Calculated properties

Formula & Space group & Case & Theory & Remark & Result \\
\hline
Ca$_{3}$OSn & P4/mmm & - & DFT-PBEsol & - & theoretical band gap 0.0 eV \\
Mo$_{3}$Nb$_{2}$S$_{7}$Se$_{3}$ & Cm & isolated sheet, thickness 1 layer & HSE06+D3(BJ) & - & theoretical smallest direct gap 0.669 eV \\
AuIn$_{2}$Pd & P-3m1 & - & DFT-HSE06 & - & density of states within about 0.2 eV of the Fermi level 0.355 states/eV per atom; mean Fermi velocity 10.80 10⁵ m/s \\
AgCu3V4O12 & Im-3 & neutral O vacancy, 40-atom cell & DFT-r2SCAN & doubtful: the cells may be in different spin or electronic states, so their differences needn't come from the stated change & density of states within about 0.4 eV of the Fermi level 0.282 states/eV per atom \\
gamma-CaO$_{4}$S & P6$_{4}$22 & sulfur-site vanadium, 1/6 substitution & r2SCAN+D3(BJ) & - & net spin moment of the cell 1 μB; largest spin moment on one atom 0.202 μB \\
GeHf$_{3}$O$_{8}$ & I-42m & hafnium-site lutetium ($\mathrm{Lu_{Hf}}$) (8-fold site), 1/12 substitution & DFT-r2SCAN & - & net spin moment of the cell 0.915 μB; largest spin moment on one atom 0.075 μB \\
InLaNi$_{2}$ & P6$_{3}$/mmc & - & PET-OMat-S (machine-learned potential) & - & bulk modulus 69 GPa \\
MgPd$_{4}$Sn$_{2}$ & R-3m & palladium-site copper ($\mathrm{Cu_{Pd}}$) (5-fold site), 1/16 substitution & r2SCAN+rVV10 & - & density of states within about 0.4 eV of the Fermi level 0.416 states/eV per atom \\
AsAuO$_{4}$ & C2/c & - & DD-r2SCANH & - & theoretical band gap 4.5 eV \\
Mg2MnI3Br3 & P1 & - & r2SCAN+SOC & - & theoretical band gap 2.6 eV \\
Ga$_{10}$PdSr$_{2}$ & I4/mmm & strontium-site potassium ($\mathrm{K_{Sr}}$), 1/4 substitution & DFT-r2SCAN & - & substitution energy 1.5 eV \\
NSZr$_{4}$ & I4$_{1}$md & (110)-oriented surface, 8.4 Å thick layer & HISS & - & theoretical band gap 0.0 eV \\